Calculated properties

crystal & symmetry & system & functional & remark & result & measured \\
\hline
La2GaN3 & No. 15 & - & r²SCAN's bands fitted to HSE06's (with spin-orbit coupling) & - & band gap of the bands used, in HSE06 with spin-orbit coupling 2.64 eV & - \\
KSrNb2O6 & No. 123 & - & DFT (r2SCAN) & - & bulk modulus 194 GPa & - \\
ZrSiPo & No. 129 & spin-orbit: if heavy & the bands' velocities (r²SCAN, with PBEsol's spin-orbit correction) & - & plasma energy in r2SCAN, with any correction for spin-orbit coupling 3.15 eV & - \\
Cu5Si & P-62m & - & DFT (r2SCAN) & - & formation energy -0.05 eV/atom & - \\
K3Ag3As2 & No. 166 & - & PBEsol, with HSE06's band energies & - & weighted electron mobility, the mobility times the density-of-states mass to the power 3/2 38 cm²/(V s); electron mobility along c, where the crystal is tetragonal, trigonal or hexagonal 29 cm²/(V s) & - \\
HfMoO4 & No. 65 & - & r²SCAN0 & - & calculated least direct gap 2.55 eV; density 7.87 g/cm³; energy above competing phases 47 meV/atom & - \\
KAgO & No. 139 & - & DFT (r2SCAN) & - & static dielectric constant 5.9 & - \\
La3Cu2 & I4/mmm & - & DFT (r2SCAN) & - & net magnetic moment 0.13 μB/atom & - \\
LaP7 & No. 14 & - & DFT (r2SCAN) & - & calculated Kane energy of the transition across the least direct gap 0.06 eV & - \\
Ag2MgSiS4 & No. 7 & - & DD-RSH-CAM with spin-orbit coupling & - & calculated excess of the least direct gap over the band gap by DD-RSH-CAM 0.12 eV & - \\
ScCu2 & No. 139 & - & phonons alone in r²SCAN, at 300 K & - & mean free path of electrons at 300 K in r2SCAN, with any correction for spin-orbit coupling 11.7 nm; phonon-limited resistivity at 300 K 12.72 μΩ cm & - \\
TiMoN2 & No. 194 & - & DFT (r2SCAN) & - & shear modulus 139 GPa; Young's modulus 364 GPa & - \\
Tl2SnTe3 & No. 62 & - & Boltzmann equation in r²SCAN & - & mean width of the phonons, as a share of their frequency, in r2SCAN at 300 K 9.4 % & - \\
lanthanum monogermanide & No. 63 & - & DFT-PBEsol & - & shear modulus 39 GPa; Young's modulus 98 GPa & - \\
elpasolite-type K2NaGaF6 & - & - & DFT (r2SCAN) & - & shear modulus 31 GPa; Young's modulus 78 GPa & - \\
tin tungstate & No. 52 & - & G0W0 from r²SCAN & - & electrons' onset of fast impact ionisation by G0W0 6.02 eV; calculated band gap by G0W0, as the ionisation rates use it 2.94 eV; holes' onset of fast impact ionisation by G0W0 6.0 eV; lifetime of electrons 15 eV above the conduction bottom by G0W0 0.94 fs & band gap 1.7 eV (α (orthorhombic), indirect, approximate) \\
GaAlSb2 & No. 115 & temperature: 300, grain: 20, mass of: Sb, mass: 74.9 & Boltzmann equation in the hybrid HSE06, with Sb's mass set to 74.9 & - & share of the lattice thermal conductivity that is tunnelling between modes at 300 K by the Boltzmann equation in HSE06, with one element's mass changed 0.13 %; share of the heat-carrying phonons' scattering that is by four-phonon collisions at 300 K by the Boltzmann equation in HSE06, with one element's mass changed 12.3 %; free path beyond which half of the heat is carried at 300 K by the Boltzmann equation in HSE06, with one element's mass changed 352.2 nm; lattice thermal conductivity along a at 300 K by the Boltzmann equation in HSE06, with one element's mass changed 31.88 W/(m K); lattice thermal conductivity along b at 300 K by the Boltzmann equation in HSE06, with one element's mass changed 31.88 W/(m K); lattice thermal conductivity along c at 300 K by the Boltzmann equation in HSE06, with one element's mass changed 28.25 W/(m K) & - \\
Na4CuO3 & Cc & - & Boltzmann equation in r²SCAN+U & without scattering by spins & ratio of the lattice thermal conductivity in r2SCAN+U at 300 K in the best direction to that in the worst 1.22; lattice thermal conductivity in r2SCAN+U at 300 K in the worst direction 1.03 W/(m K); mean lattice thermal conductivity at 300 K by the Boltzmann equation in r2SCAN+U 1.14 W/(m K) & - \\
Bi2NiO6 & No. 136 & - & hybrid DFT (HSE06) & - & calculated band gap 0.78 eV & - \\
NbBr4 & C2/m & (10-1) surface & r²SCAN+rVV10 & - & surface energy 0.16 J/m2 & - \\
Ta2Cr & No. 139 & (0 0 1) slab & r²SCAN+rVV10 & - & surface energy 3.00 J/m2 & - \\
Hf2InC MAX phase & P63/mmc & - & r²SCAN+rVV10, from the optical spectrum & - & plasma energy of the free electrons 4.22 eV & - \\
VPd6Al & No. 123 & - & DFT-PBEsol & the magnetic order is undecided & largest atomic moment 0.49 μB; magnetisation 0.00 T; size of the spin polarisation at Fermi level 0.00 %; lead of parallel spins over the best other order -2 meV per magnetic atom & - \\
SbAsS3 & No. 62 & - & HSE06+D3 & - & volume 21.6 Å³/atom & - \\
Lu4S3 & No. 166 & - & r²SCAN+rVV10 & - & formation energy -1.80 eV/atom & - \\
pyroxene-type BiGaO3 & - & - & DFT (r2SCAN) & - & lattice thermal conductivity in its best direction at 300 K by the Boltzmann equation in r2SCAN 4.00 W/(m K) & - \\
CaGa6Te10 & C2 & (11-1) surface, another cut & r²SCAN+rVV10 & - & surface energy 0.41 J/m2 & - \\
rhombohedral aluminum carbide & - & - & r²SCAN+rVV10 & - & formation energy -0.23 eV/atom & formation enthalpy -208.8 kJ/mol (298.15 K) \\
ZrNbSi & I4/mmm & - & DFT (r2SCAN) & - & net magnetic moment 0.00 μB/atom & - \\
nickel germanate & No. 227 & - & r²SCAN+U & - & frequency of the strongest infrared line 656 cm⁻¹; strength of the strongest infrared line 1980 km/mol per formula unit; strength per volume of all the infrared lines 57.16 km/mol per Å³; share of the strongest infrared line in the strength of all 50 %; highest vibration at Γ, without the longitudinal shift 755 cm⁻¹ & - \\
Cu2ZnSiTeS3 & No. 8 & - & TASK & - & calculated excess of the least direct gap over the band gap in TASK 0.03 eV & - \\
AgCuTiTe3 & No. 12 & - & DFT (r2SCAN) & - & formation energy -0.44 eV/atom & - \\